DFT results

With WC, we obtain for Pb2ZnTi in P4/mmm (remark: doubtful) an average Fermi velocity of 4.896 10⁵ m/s.

With PBEsol, we obtain for HfZrMoN2 in Cm a theoretical electronic band gap of 0.00 eV.

With LDA, we obtain for Co2MgCaSi2 in P-3m1 a net magnetic moment μ of 0.00 μ_B/atom.

With HSE06, we obtain for Al3NiCu2 in P4/mmm (remark: doubtful: it includes the strain energy of another functional's geometry) a heat of formation of -0.39 eV/atom.